| Formula | Case | Theory | Remark | Vertical emission energy if radiative (electron capture at charge 0) [eV] |
|---|---|---|---|---|
| c-indium oxide | In-site Be, 6-fold O-coordinated In site, mean distance 2.19 Å, total magnetic moment 1 μB for q = 0 and 0 μB for q = -1 | r2SCAN meta-GGA | the same atoms are lower as another defect; such energies were too low in their lab check | 0.23 |